Computed values

r²SCAN gives the (100) surface of MgGa2O4 (space group P4122) (ending in half a plane of Ga2O4 over MgGa3O4, from the bulk band edges) an E_vac − E_VBM of 7.8 eV.
r²SCAN gives the (001) surface of Pr2Ni5B4 (space group C2/m) (ending in half a plane of Ni over Pr) an outward shift δz of outer Ni atoms with respect to mid-slab of -0.20 Å.